Simulation summary

- La<sub>2</sub>Os<sub>2</sub>I (space group No. 194): r2SCAN+rVV10 magnetic moment 0.03 μ_B/atom
- PbNbSe<sub>2</sub> (space group No. 187): r2SCAN meta-GGA magnetic moment 0.00 μ_B/atom
- OsPTe (space group P21/c): r2SCAN meta-GGA magnetic moment 0.00 μ_B/atom
- ZrTc<sub>2</sub> (space group No. 227): r2SCAN meta-GGA magnetic moment 0.00 μ_B/atom
- LuRh<sub>3</sub> (space group No. 221): DFT (PBEsol) magnetic moment 0.00 μ_B/atom
- CuTeSeCl (space group No. 14): r2SCAN+D4 magnetic moment 0.00 μ_B/atom
- Li<sub>2</sub>SrMgSb<sub>2</sub> (space group No. 156): r2SCAN meta-GGA magnetic moment 0.00 μ_B/atom
- KI<sub>2</sub>O<sub>5</sub>F (space group No. 4): r2SCAN+rVV10 magnetic moment 0.00 μ_B/atom
- CsAg<sub>2</sub>PS<sub>4</sub> (space group No. 5): r2SCAN+rVV10 magnetic moment 0.00 μ_B/atom
- ScInPb<sub>2</sub> (space group No. 123): r2SCAN meta-GGA magnetic moment 0.00 μ_B/atom
- Ca<sub>6</sub>Ga<sub>7</sub>Nb<sub>3</sub>O<sub>24</sub> (space group No. 167): r2SCAN meta-GGA magnetic moment 0.00 μ_B/atom
- Hf<sub>6</sub>RuSn<sub>2</sub> (space group No. 189): r2SCAN meta-GGA magnetic moment 0.00 μ_B/atom